Q: What does PBEsol on HSE06 geometries give for an O dangling bond (backed by one Si) (charge -1; 5.8 Å into the amorphous SiO2 from the interface; nearest its centre are O at 0.0 Å, Si at 1.6 Å and Si at 1.8 Å) in a stack of SiO2-on-silicon system with (110) substrate orientation (remark: atoms' shifts narrowly missed their lab check; one small model of the interface; atoms move off their sites)?
A: The initial-state contribution to the defect-induced O 1s binding-energy shift of an atom 0.0 Å from the defect's center is -1.93 eV, the initial-state contribution to the defect-induced Si 2p binding-energy shift of an atom 1.6 Å from the defect's center is -0.94 eV, the initial-state contribution to the defect-induced Si 2p binding-energy shift of an atom 1.8 Å from the defect's center is -0.88 eV, the initial-state contribution to the defect-induced O 1s binding-energy shift of an atom 2.4 Å from the defect's center is -1.53 eV, the initial-state O 1s BE shift due to the defect for the atom with the lower of 2 distinct values 2.5 Å from its center is -1.57 eV and the initial-state O 1s core-level shift (CLS) in binding energy due to the defect for a single atom at 2.5 Å from its centre (higher in value of 2 inequivalent sites there) is -1.39 eV.